Relaxed structures from a DFT study of O on Si's site at the double Shockley stacking fault (6,2) on (0001) in SiC (P63mc); 4H polytype

They can include metastable forms, forms that only their symmetry keeps from distorting, and reference structures, such as a clean host or a free molecule. Many lattices were held, and may come from another functional. Learned potentials proposed many of the starting structures, and made any amorphous part.

A periodic cell with the fault and a point defect at one site (144 C, 1 O and 143 Si atoms), relaxed in r2SCAN:
288
Lattice="9.2277 -5.3276 0 0 10.6552 0 -1.538 0.8879 30.1994" pbc="T T T"
Si 4.616 -2.665 0.01
Si 7.692 -2.665 0.01
Si 0.002 -0.001 0.01
Si 3.078 -0.001 0.009
Si 6.154 -0.001 0.01
Si 1.54 2.663 0.009
Si 4.616 2.663 0.01
Si 7.692 2.663 0.01
Si 0.002 5.327 0.01
Si 3.078 5.327 0.01
Si 6.154 5.327 0.01
Si 1.54 7.99 0.009
C 4.615 -2.665 1.896
C 7.692 -2.665 1.896
C 0.002 -0.001 1.896
C 3.078 -0.001 1.895
C 6.153 -0.001 1.896
C 1.54 2.663 1.896
C 4.615 2.663 1.896
C 7.692 2.663 1.896
C 0.002 5.327 1.896
C 3.078 5.327 1.896
C 6.154 5.327 1.896
C 1.54 7.991 1.895
Si 7.691 -4.441 2.527
Si 3.077 -1.777 2.527
Si 6.153 -1.777 2.527
Si 1.54 0.887 2.527
Si 4.615 0.887 2.527
Si 7.691 0.887 2.527
Si 0.002 3.551 2.527
Si 3.078 3.551 2.527
Si 6.154 3.551 2.527
Si 1.54 6.215 2.527
Si 4.615 6.215 2.527
Si 0.002 8.878 2.527
C 7.691 -4.441 4.419
C 3.076 -1.776 4.419
C 6.153 -1.776 4.419
C 1.539 0.887 4.419
C 4.615 0.888 4.419
C 7.691 0.887 4.419
C 0.001 3.551 4.419
C 3.077 3.551 4.419
C 6.153 3.551 4.419
C 1.54 6.215 4.419
C 4.615 6.215 4.419
C 0.001 8.878 4.419
Si 4.614 -2.664 5.042
Si 7.691 -2.664 5.042
Si 0.001 -0.001 5.043
Si 3.077 -0.001 5.043
Si 6.152 0 5.042
Si 1.539 2.663 5.043
Si 4.615 2.663 5.043
Si 7.691 2.663 5.043
Si 0.002 5.327 5.042
Si 3.077 5.327 5.043
Si 6.153 5.326 5.042
Si 1.539 7.991 5.043
C 7.69 -2.664 6.927
C 0.001 -0.001 6.929
C 3.076 -0.001 6.93
C 6.152 0.001 6.927
C 1.539 2.663 6.929
C 4.614 2.664 6.93
C 7.69 2.663 6.93
C 0.001 5.328 6.928
C 3.076 5.327 6.93
C 6.152 5.326 6.928
C 1.538 7.991 6.93
C 4.613 7.991 6.927
Si 4.615 -0.889 7.558
Si 7.69 -0.886 7.555
Si 0.001 1.775 7.557
Si 3.077 1.776 7.561
Si 6.152 1.776 7.561
Si 1.538 4.439 7.56
Si 4.614 4.439 7.562
Si 7.69 4.439 7.56
Si 0 7.103 7.562
Si 3.075 7.103 7.561
Si 6.15 7.102 7.555
Si 1.539 9.766 7.561
C 4.617 -0.89 9.449
C 7.689 -0.885 9.445
C -0.001 1.776 9.448
C 6.148 7.102 9.445
C 3.077 1.775 9.454
C 6.151 1.777 9.455
C 1.538 4.438 9.453
C 4.614 4.44 9.455
C 7.69 4.439 9.453
C -0.001 7.102 9.455
C 3.074 7.102 9.454
C 1.539 9.765 9.454
Si 7.684 -2.661 10.056
Si 0.001 0 10.075
Si 3.08 -0.003 10.074
Si 6.151 0.001 10.076
Si 1.538 2.661 10.075
Si 4.615 2.665 10.083
Si 7.69 2.664 10.081
Si -0.001 5.325 10.075
Si 3.075 5.326 10.081
Si 6.152 5.329 10.075
Si 1.537 7.989 10.083
Si 4.612 7.99 10.076
C 7.675 -2.656 11.932
C 0.001 0.003 11.962
C 3.085 -0.006 11.956
C 6.151 0.003 11.963
C 1.535 2.66 11.962
C 4.616 2.668 11.972
C 7.691 2.665 11.969
C -0.004 5.32 11.967
C 3.075 5.325 11.969
C 6.155 5.333 11.967
C 1.535 7.986 11.972
C 4.61 7.989 11.963
Si 7.697 -4.416 12.558
Si 6.142 -1.771 12.586
Si 1.54 0.886 12.589
Si 4.614 0.891 12.597
Si 7.689 0.887 12.594
Si -0.018 3.532 12.559
Si 3.072 3.548 12.597
Si 6.159 3.561 12.597
Si 1.532 6.204 12.597
Si 4.614 6.216 12.594
Si 0.001 8.883 12.597
Si 3.073 8.876 12.597
C 7.709 -4.31 14.444
C 1.709 0.788 14.418
C -0.104 3.469 14.444
C 6.122 -1.76 14.476
C 4.632 0.901 14.485
C 7.694 0.885 14.481
C 3.073 3.544 14.485
C 6.181 3.598 14.485
C 1.512 6.166 14.485
C 4.618 6.212 14.481
C 0.005 8.884 14.485
C 3.073 8.855 14.485
O -0.27 1.931 14.883
Si 6.134 -3.515 15.116
Si 4.597 -0.879 15.112
Si 7.648 -0.892 15.116
Si 3.081 1.779 15.125
Si 6.17 1.798 15.114
Si 1.505 4.359 15.12
Si 4.616 4.444 15.114
Si 7.742 4.507 15.12
Si -0.003 7.098 15.114
Si 3.065 7.076 15.114
Si 1.537 9.76 15.124
C 6.149 -3.545 16.996
C 4.609 -0.886 16.998
C 7.682 -0.89 16.996
C 3.086 1.777 17.007
C 6.158 1.782 16.999
C 1.531 4.424 16.999
C 4.617 4.44 16.999
C 7.699 4.452 16.999
C 0.001 7.099 16.999
C 3.073 7.094 16.999
C 1.541 9.757 17.007
C 0.004 1.773 17.213
Si 7.686 -2.662 17.63
Si 0.011 -0.007 17.634
Si 3.075 0 17.631
Si 6.148 0.003 17.625
Si 1.548 2.657 17.634
Si 4.619 2.665 17.63
Si 7.695 2.669 17.623
Si -0.004 5.321 17.624
Si 3.074 5.319 17.623
Si 6.155 5.334 17.624
Si 1.539 7.985 17.63
Si 4.609 7.992 17.625
C 4.612 -2.664 19.513
C 7.682 -2.659 19.528
C 3.077 -0.001 19.517
C 6.151 0.001 19.513
C 1.55 2.665 19.533
C 4.619 2.665 19.517
C 7.693 2.664 19.512
C 0 5.324 19.511
C 3.077 5.324 19.512
C 6.155 5.329 19.511
C 1.539 7.986 19.516
C 0.005 10.644 19.533
Si 7.693 -4.439 20.142
Si 6.148 -1.774 20.145
Si 1.54 0.886 20.147
Si 4.615 0.889 20.141
Si 7.691 0.887 20.137
Si 0.001 3.548 20.142
Si 3.084 3.552 20.149
Si 6.156 3.553 20.14
Si 1.539 6.211 20.14
Si 4.615 6.215 20.138
Si 0.003 8.872 20.148
Si 3.075 8.878 20.141
C 7.691 -4.441 22.03
C 3.077 -1.777 22.028
C 6.15 -1.775 22.031
C 1.541 0.886 22.033
C 4.616 0.888 22.028
C 7.692 0.887 22.025
C 0.002 3.551 22.03
C 3.082 3.552 22.034
C 6.155 3.552 22.027
C 1.54 6.212 22.027
C 4.616 6.215 22.026
C 0.002 8.874 22.034
Si 6.153 -3.552 22.659
Si 4.614 -0.888 22.661
Si 7.691 -0.889 22.659
Si 0.002 1.775 22.66
Si 3.079 1.775 22.661
Si 6.154 1.775 22.658
Si 1.541 4.438 22.66
Si 4.618 4.44 22.661
Si 7.693 4.438 22.66
Si 0.002 7.099 22.66
Si 3.078 7.102 22.658
Si 1.54 9.765 22.661
C 6.154 -3.552 24.551
C 1.54 -0.89 24.553
C 4.615 -0.888 24.553
C 7.691 -0.889 24.551
C 0.002 1.775 24.553
C 3.078 1.775 24.553
C 6.154 1.775 24.551
C 1.54 4.438 24.552
C 4.617 4.44 24.553
C 7.692 4.438 24.552
C 0.002 7.101 24.553
C 3.078 7.102 24.551
Si 7.692 -4.441 25.176
Si 3.078 -1.777 25.176
Si 6.153 -1.777 25.175
Si 1.54 0.887 25.176
Si 4.616 0.887 25.176
Si 7.692 0.887 25.176
Si 0.002 3.551 25.176
Si 3.079 3.551 25.176
Si 6.155 3.551 25.176
Si 1.54 6.214 25.176
Si 4.616 6.215 25.176
Si 0.002 8.878 25.176
C 7.692 -4.441 27.062
C 3.078 -1.777 27.062
C 6.154 -1.777 27.062
C 1.54 0.887 27.062
C 4.616 0.887 27.062
C 7.692 0.887 27.062
C 0.002 3.551 27.062
C 3.078 3.551 27.062
C 6.154 3.551 27.062
C 1.54 6.214 27.062
C 4.616 6.215 27.062
C 0.002 8.878 27.062
Si 4.616 -2.665 27.693
Si 7.692 -2.665 27.693
Si 0.002 -0.001 27.693
Si 3.078 -0.001 27.693
Si 6.154 -0.001 27.693
Si 1.54 2.663 27.693
Si 4.616 2.663 27.693
Si 7.692 2.663 27.693
Si 0.002 5.327 27.693
Si 3.078 5.327 27.693
Si 6.154 5.327 27.693
Si 1.54 7.99 27.693
C 4.616 -2.665 29.585
C 7.692 -2.665 29.585
C 0.002 -0.001 29.585
C 3.078 -0.001 29.585
C 6.154 -0.001 29.585
C 1.54 2.663 29.585
C 4.616 2.663 29.585
C 7.692 2.663 29.585
C 0.002 5.327 29.585
C 3.078 5.327 29.585
C 6.154 5.327 29.585
C 1.54 7.991 29.585

A periodic cell with the fault and a point defect at one site (144 C, 1 O and 143 Si atoms), relaxed in r2SCAN:
288
Lattice="9.2277 -5.3276 0 0 10.6552 0 -1.538 0.8879 30.1994" pbc="T T T"
Si 4.616 -2.665 0.006
Si 7.692 -2.665 0.006
Si 0.002 -0.001 0.006
Si 3.078 -0.001 0.006
Si 6.154 -0.001 0.005
Si 1.54 2.663 0.006
Si 4.616 2.663 0.006
Si 7.692 2.663 0.005
Si 0.002 5.326 0.005
Si 3.078 5.326 0.005
Si 6.154 5.326 0.006
Si 1.54 7.99 0.006
C 7.692 -2.67 1.892
C 3.078 -0.006 1.892
C 6.154 -0.006 1.892
C 1.54 2.658 1.892
C 4.616 2.657 1.893
C 7.692 2.657 1.892
C 0.002 5.321 1.892
C 3.078 5.321 1.892
C 6.154 5.321 1.892
C 1.54 7.985 1.892
C 4.616 7.985 1.893
C 0.002 10.649 1.893
Si 6.154 -1.783 2.525
Si 1.54 0.881 2.525
Si 4.616 0.88 2.525
Si 7.692 0.881 2.525
Si 0.002 3.544 2.525
Si 3.078 3.544 2.525
Si 6.154 3.544 2.525
Si 1.54 6.208 2.525
Si 4.616 6.208 2.525
Si 7.692 6.208 2.525
Si 0.002 8.872 2.526
Si 3.078 8.872 2.525
C 6.154 -1.789 4.418
C 1.54 0.876 4.418
C 4.616 0.875 4.418
C 7.692 0.875 4.418
C 0.002 3.539 4.418
C 3.078 3.539 4.418
C 6.155 3.539 4.419
C 1.54 6.202 4.418
C 4.616 6.202 4.418
C 7.692 6.203 4.418
C 0.002 8.867 4.419
C 3.077 8.866 4.419
Si 7.692 -2.677 5.044
Si 3.078 -0.013 5.044
Si 6.155 -0.014 5.044
Si 4.616 2.65 5.043
Si 7.693 2.649 5.045
Si 1.54 2.651 5.044
Si 0.002 5.314 5.045
Si 3.077 5.314 5.044
Si 6.154 5.314 5.044
Si 1.539 7.977 5.045
Si 4.616 7.978 5.043
Si 0.002 10.642 5.043
C 7.693 -2.681 6.93
C 3.078 -0.018 6.93
C 6.156 -0.018 6.93
C 1.539 2.646 6.931
C 4.616 2.645 6.929
C 7.693 2.643 6.932
C 0.002 5.308 6.932
C 3.076 5.309 6.93
C 6.154 5.309 6.93
C 1.539 7.971 6.932
C 4.616 7.972 6.929
C 0.002 10.637 6.929
Si 4.618 -0.908 7.559
Si 7.693 -0.907 7.566
Si 0.002 1.757 7.563
Si 3.077 1.757 7.563
Si 6.154 1.756 7.563
Si 1.539 4.42 7.566
Si 4.614 4.42 7.56
Si 7.692 4.419 7.561
Si 0.002 7.079 7.57
Si 3.079 7.084 7.563
Si 6.155 7.085 7.563
Si 1.54 9.747 7.561
C 4.62 -0.913 9.449
C 4.612 4.415 9.45
C 7.693 -0.913 9.462
C 0.002 1.752 9.456
C 3.075 1.752 9.456
C 6.152 1.752 9.456
C 1.539 4.415 9.461
C 7.692 4.413 9.451
C 0.002 7.069 9.469
C 3.079 7.08 9.456
C 6.157 7.08 9.456
C 1.54 9.74 9.451
Si 7.696 -2.688 10.087
Si 3.08 -0.027 10.071
Si 6.154 -0.024 10.082
Si 1.537 2.64 10.087
Si 4.613 2.64 10.08
Si 7.691 2.637 10.083
Si 0.002 5.288 10.105
Si 3.078 5.304 10.082
Si 6.151 5.3 10.071
Si 1.541 7.965 10.083
Si 4.619 7.968 10.08
Si 0.002 10.628 10.076
C 7.693 -2.694 11.979
C 3.086 -0.034 11.95
C 6.155 -0.025 11.969
C 1.539 2.634 11.979
C 4.611 2.638 11.967
C 7.693 2.634 11.969
C 0.002 5.27 12.016
C 3.077 5.303 11.969
C 6.146 5.294 11.95
C 1.539 7.961 11.969
C 4.621 7.966 11.966
C 0.002 10.626 11.956
Si 6.155 -1.799 12.6
Si 1.537 0.857 12.583
Si 4.614 0.863 12.593
Si 7.691 0.858 12.604
Si 3.077 3.529 12.6
Si 6.151 3.525 12.591
Si 1.541 6.185 12.604
Si 4.618 6.191 12.593
Si 7.695 6.185 12.583
Si 0.002 8.854 12.591
Si 3.08 8.853 12.591
Si 0.002 3.469 12.659
C 1.709 0.777 14.406
C 7.523 6.105 14.405
C 6.152 -1.784 14.488
C 4.628 0.874 14.48
C 7.696 0.87 14.488
C 3.08 3.544 14.488
C 6.149 3.525 14.476
C 1.536 6.197 14.488
C 4.605 6.202 14.48
C 0.002 8.858 14.477
C 3.084 8.852 14.476
C 0.002 3.519 14.622
Si 4.61 -0.896 15.106
Si 7.667 -0.89 15.142
Si 3.082 1.772 15.107
Si 6.155 1.762 15.109
Si 1.565 4.438 15.142
Si 4.622 4.432 15.106
Si 7.697 4.423 15.097
Si 0.002 7.092 15.108
Si 3.077 7.09 15.109
Si 6.15 7.099 15.107
Si 1.535 9.75 15.097
O 0.001 2.089 15.339
C 0.003 1.908 16.929
C 6.152 -3.534 16.992
C 1.539 -0.868 16.978
C 4.612 -0.871 16.994
C 7.674 -0.851 17.014
C 3.081 1.794 16.992
C 6.154 1.796 16.996
C 1.558 4.476 17.014
C 4.62 4.457 16.994
C 7.694 4.459 16.978
C 0.003 7.118 16.994
C 3.079 7.123 16.996
Si 0.002 0.051 17.536
Si 4.615 -2.644 17.62
Si 7.667 -2.617 17.614
Si 3.075 0.019 17.614
Si 6.141 0.029 17.63
Si 1.566 2.71 17.614
Si 4.618 2.683 17.62
Si 7.695 2.685 17.616
Si 6.158 5.346 17.614
Si 0.003 5.35 17.627
Si 3.092 5.356 17.63
Si 1.538 8.013 17.616
C 4.616 -2.644 19.507
C 7.692 -2.641 19.5
C 0.002 0.05 19.454
C 3.077 0.019 19.502
C 6.15 0.023 19.513
C 1.539 2.686 19.5
C 4.615 2.684 19.507
C 7.692 2.687 19.501
C 0.002 5.349 19.51
C 6.155 5.347 19.502
C 3.082 5.351 19.513
C 1.54 8.015 19.502
Si 7.692 -4.416 20.119
Si 3.078 -1.755 20.13
Si 6.152 -1.754 20.133
Si 1.54 0.911 20.119
Si 4.612 0.908 20.135
Si 7.691 0.911 20.133
Si 0.002 3.573 20.13
Si 3.08 3.574 20.133
Si 6.154 3.572 20.13
Si 1.541 6.239 20.133
Si 4.62 6.236 20.135
Si 0.002 8.914 20.107
C 7.693 -4.422 22.009
C 3.078 -1.76 22.017
C 6.155 -1.759 22.018
C 1.538 0.905 22.009
C 4.614 0.904 22.02
C 7.692 0.907 22.018
C 0.002 3.569 22.016
C 3.077 3.568 22.019
C 6.154 3.568 22.017
C 1.54 6.234 22.018
C 4.618 6.232 22.02
C 0.002 8.906 22.002
Si 6.156 -3.536 22.648
Si 1.54 -0.87 22.644
Si 7.692 -0.871 22.649
Si 0.002 1.791 22.646
Si 3.076 1.791 22.648
Si 6.153 1.792 22.65
Si 1.539 4.457 22.649
Si 7.692 4.458 22.645
Si 0.002 7.126 22.643
Si 3.079 7.12 22.65
Si 4.615 -0.873 22.65
Si 4.616 4.455 22.65
C 6.155 -3.541 24.541
C 1.539 -0.876 24.539
C 4.615 -0.877 24.542
C 7.692 -0.876 24.542
C 0.002 1.787 24.54
C 3.076 1.787 24.541
C 6.153 1.787 24.542
C 1.539 4.452 24.542
C 4.616 4.45 24.542
C 7.692 4.452 24.539
C 0.002 7.118 24.538
C 3.078 7.115 24.542
Si 7.692 -4.429 25.167
Si 3.077 -1.765 25.167
Si 6.154 -1.765 25.167
Si 1.539 0.898 25.167
Si 4.615 0.898 25.167
Si 7.692 0.9 25.166
Si 0.002 3.562 25.167
Si 3.077 3.562 25.167
Si 6.154 3.562 25.167
Si 1.539 6.228 25.166
Si 4.616 6.226 25.167
Si 0.002 8.891 25.166
C 7.692 -4.434 27.053
C 3.077 -1.77 27.054
C 6.154 -1.77 27.054
C 1.539 0.893 27.053
C 4.615 0.894 27.053
C 7.692 0.894 27.053
C 0.002 3.557 27.054
C 3.077 3.557 27.054
C 6.154 3.558 27.054
C 1.539 6.222 27.053
C 4.616 6.221 27.054
C 0.002 8.885 27.053
Si 4.615 -2.659 27.687
Si 7.692 -2.659 27.687
Si 0.002 0.005 27.687
Si 3.078 0.005 27.686
Si 6.154 0.005 27.686
Si 1.54 2.668 27.686
Si 4.616 2.669 27.686
Si 7.692 2.669 27.686
Si 0.002 5.332 27.686
Si 3.077 5.332 27.686
Si 6.154 5.332 27.686
Si 1.539 7.997 27.686
C 4.616 -2.664 29.58
C 7.692 -2.664 29.579
C 0.002 -0.001 29.58
C 3.078 0 29.579
C 6.154 0 29.579
C 1.54 2.663 29.579
C 4.616 2.664 29.579
C 7.692 2.663 29.579
C 0.002 5.327 29.579
C 3.078 5.327 29.579
C 6.154 5.327 29.579
C 1.54 7.991 29.579

A periodic cell with the fault and a point defect at one site (144 C, 1 O and 143 Si atoms), relaxed in r2SCAN:
288
Lattice="9.2277 -5.3276 0 0 10.6552 0 -1.538 0.8879 30.1994" pbc="T T T"
Si 7.689 -2.665 0.007
Si 3.075 -0.002 0.008
Si 6.151 -0.002 0.007
Si 1.537 2.662 0.008
Si 4.613 2.662 0.007
Si 7.689 2.662 0.007
Si -0.001 5.326 0.007
Si 3.075 5.326 0.007
Si 6.151 5.326 0.007
Si 1.537 7.99 0.007
Si 4.613 7.99 0.007
Si -0.001 10.653 0.007
C 4.618 -2.663 1.894
C 7.694 -2.663 1.894
C 0.004 0.001 1.894
C 3.08 0.001 1.894
C 6.155 0.001 1.894
C 1.542 2.665 1.894
C 4.617 2.665 1.894
C 7.693 2.665 1.894
C 0.004 5.329 1.894
C 3.08 5.329 1.894
C 6.156 5.329 1.894
C 1.542 7.992 1.894
Si 7.694 -4.438 2.527
Si 3.081 -1.775 2.526
Si 6.156 -1.774 2.527
Si 1.542 0.889 2.527
Si 4.618 0.89 2.527
Si 7.694 0.89 2.527
Si 0.004 3.553 2.527
Si 3.08 3.553 2.527
Si 6.156 3.553 2.527
Si 1.543 6.217 2.527
Si 4.618 6.217 2.527
Si 0.004 8.881 2.527
C 7.699 -4.435 4.42
C 3.085 -1.772 4.419
C 6.161 -1.772 4.42
C 1.547 0.892 4.42
C 4.623 0.893 4.421
C 7.698 0.893 4.42
C 0.008 3.556 4.42
C 3.085 3.556 4.42
C 6.161 3.557 4.42
C 1.548 6.22 4.421
C 4.623 6.219 4.42
C 0.009 8.884 4.42
Si 4.624 -2.66 5.045
Si 7.699 -2.659 5.046
Si 0.009 0.005 5.045
Si 3.085 0.004 5.045
Si 6.162 0.005 5.045
Si 1.547 2.668 5.045
Si 4.624 2.67 5.046
Si 7.699 2.669 5.045
Si 0.009 5.332 5.045
Si 3.087 5.332 5.047
Si 6.162 5.333 5.046
Si 1.548 7.996 5.045
C 4.628 -2.658 6.932
C 7.703 -2.657 6.932
C 0.013 0.007 6.932
C 3.089 0.007 6.931
C 6.166 0.007 6.931
C 1.551 2.671 6.931
C 4.629 2.674 6.934
C 7.702 2.673 6.932
C 0.013 5.335 6.931
C 3.092 5.335 6.934
C 6.167 5.336 6.934
C 1.552 7.999 6.931
Si 6.167 -3.545 7.568
Si 1.551 -0.879 7.564
Si 4.629 -0.881 7.562
Si 7.704 -0.882 7.564
Si 0.014 1.783 7.564
Si 3.091 1.785 7.562
Si 6.166 1.783 7.564
Si 1.554 4.448 7.563
Si 4.633 4.45 7.571
Si 7.704 4.449 7.568
Si 0.014 7.113 7.561
Si 3.09 7.112 7.565
C 6.172 -3.542 9.463
C 1.554 -0.875 9.457
C 4.635 -0.88 9.452
C 7.709 -0.881 9.457
C 0.018 1.786 9.457
C 3.097 1.788 9.453
C 6.171 1.785 9.457
C 1.559 4.452 9.453
C 4.641 4.455 9.47
C 7.709 4.452 9.464
C 0.017 7.118 9.451
C 3.093 7.115 9.457
Si 4.632 -2.654 10.084
Si 7.71 -2.656 10.089
Si 0.017 0.014 10.089
Si 3.098 0.01 10.073
Si 6.171 0.008 10.081
Si 1.559 2.676 10.076
Si 4.635 2.675 10.084
Si 7.708 2.674 10.084
Si 0.02 5.342 10.073
Si 3.096 5.34 10.084
Si 6.183 5.346 10.107
Si 1.554 8.004 10.081
C 4.634 -2.654 11.97
C 7.715 -2.65 11.981
C 0.024 0.015 11.981
C 3.107 0.009 11.952
C 6.174 0.008 11.968
C 1.561 2.677 11.957
C 4.638 2.678 11.97
C 7.709 2.676 11.97
C 3.101 5.341 11.97
C 0.023 5.35 11.952
C 6.2 5.356 12.017
C 1.555 8.007 11.968
Si 3.094 -1.763 12.595
Si 6.17 -1.767 12.601
Si 1.561 0.906 12.585
Si 4.636 0.898 12.592
Si 7.71 0.897 12.594
Si 0.027 3.563 12.585
Si 3.096 3.563 12.592
Si 6.176 3.565 12.605
Si 1.557 6.229 12.592
Si 4.638 6.23 12.606
Si 0.017 8.891 12.601
Si 7.759 -4.399 12.661
C 1.716 0.796 14.407
C 0.01 3.752 14.407
C 3.091 -1.78 14.482
C 6.156 -1.771 14.489
C 4.638 0.895 14.478
C 7.694 0.903 14.482
C 3.093 3.562 14.479
C 6.163 3.563 14.489
C 1.557 6.233 14.478
C 4.629 6.22 14.49
C 0.006 8.881 14.489
C 7.714 -4.426 14.623
Si 6.138 -3.53 15.144
Si 1.541 -0.89 15.108
Si 4.615 -0.88 15.107
Si 7.69 -0.884 15.108
Si 3.086 1.788 15.099
Si 6.161 1.783 15.11
Si 1.553 4.443 15.099
Si 4.622 4.444 15.11
Si 7.701 4.417 15.144
Si 0.007 7.101 15.107
Si 3.086 7.108 15.11
O -0.274 1.617 15.341
C -0.117 1.708 16.93
C 4.595 -0.895 16.996
C 7.671 -0.896 16.994
C 3.056 1.766 16.98
C 6.133 1.763 16.997
C 1.52 4.428 16.98
C 4.599 4.431 16.996
C 7.665 4.404 17.016
C -0.015 7.09 16.996
C 3.056 7.093 16.997
C 6.109 7.099 17.016
C 1.521 9.755 16.994
Si 1.491 2.637 17.537
Si 7.635 -2.667 17.616
Si 3.056 -0.007 17.616
Si 6.132 -0.01 17.621
Si 7.669 2.636 17.631
Si 4.592 2.654 17.617
Si -0.016 5.314 17.616
Si 3.057 5.314 17.617
Si 6.13 5.315 17.629
Si 1.52 7.979 17.621
Si 4.58 7.987 17.632
Si -0.03 10.609 17.616
C 7.668 -2.677 19.502
C 3.056 -0.01 19.504
C 6.133 -0.013 19.509
C 1.493 2.637 19.455
C 7.669 2.646 19.515
C 4.591 2.651 19.503
C -0.018 5.315 19.504
C 3.054 5.314 19.503
C 6.131 5.315 19.513
C 1.518 7.98 19.509
C 4.589 7.982 19.515
C -0.022 10.642 19.502
Si 6.129 -1.787 20.135
Si 1.515 0.875 20.12
Si 4.594 0.876 20.132
Si 7.672 0.872 20.136
Si -0.022 3.538 20.12
Si 3.043 3.532 20.109
Si 6.13 3.537 20.135
Si 1.518 6.204 20.132
Si 4.591 6.203 20.135
Si 7.669 6.203 20.132
Si -0.021 8.864 20.135
Si 3.054 8.871 20.137
C 6.136 -1.787 22.02
C 1.52 0.879 22.011
C 4.597 0.877 22.019
C 7.674 0.876 22.022
C -0.016 3.54 22.011
C 3.051 3.536 22.004
C 6.133 3.54 22.02
C 1.521 6.205 22.019
C 4.595 6.204 22.02
C 7.673 6.205 22.018
C -0.017 8.87 22.02
C 3.058 8.87 22.022
Si -0.015 1.766 22.648
Si 3.058 1.765 22.646
Si 1.52 4.428 22.646
Si 4.593 4.427 22.645
Si 4.598 -0.898 22.652
Si 7.675 -0.9 22.65
Si 6.136 1.764 22.652
Si 7.672 4.43 22.651
Si -0.016 7.093 22.652
Si 3.059 7.094 22.652
Si 6.135 7.092 22.651
Si 1.521 9.759 22.65
C 4.602 -0.896 24.544
C 7.679 -0.897 24.543
C -0.012 1.768 24.542
C 3.063 1.768 24.541
C 6.14 1.767 24.544
C 1.526 4.431 24.54
C 4.599 4.43 24.54
C 7.677 4.432 24.544
C -0.012 7.096 24.544
C 3.063 7.096 24.544
C 6.139 7.095 24.544
C 1.525 9.761 24.543
Si 6.141 -1.784 25.169
Si 1.527 0.881 25.168
Si 4.602 0.88 25.169
Si 7.679 0.88 25.169
Si -0.011 3.544 25.168
Si 3.063 3.543 25.168
Si 6.139 3.544 25.168
Si 1.526 6.207 25.168
Si 4.601 6.207 25.167
Si 7.679 6.208 25.169
Si -0.012 8.872 25.169
Si 3.064 8.872 25.169
C 6.145 -1.781 27.055
C 1.531 0.883 27.055
C 4.607 0.883 27.055
C 7.683 0.883 27.055
C -0.007 3.546 27.055
C 3.068 3.546 27.055
C 6.144 3.547 27.055
C 1.531 6.21 27.055
C 4.606 6.21 27.055
C 7.683 6.21 27.055
C -0.007 8.874 27.056
C 3.069 8.874 27.056
Si 7.684 -2.669 27.688
Si 3.07 -0.005 27.688
Si 6.146 -0.005 27.688
Si 1.532 2.659 27.688
Si 4.607 2.659 27.688
Si 7.683 2.659 27.688
Si -0.006 5.323 27.688
Si 3.069 5.322 27.688
Si 6.145 5.323 27.688
Si 1.532 7.986 27.688
Si 4.608 7.986 27.688
Si -0.006 10.651 27.688
C 7.688 -2.666 29.581
C 3.074 -0.002 29.581
C 6.15 -0.002 29.581
C 1.536 2.662 29.581
C 4.612 2.662 29.581
C 7.688 2.662 29.581
C -0.002 5.326 29.581
C 3.074 5.326 29.581
C 6.15 5.326 29.58
C 1.536 7.989 29.581
C 4.612 7.989 29.581
C -0.001 10.653 29.581
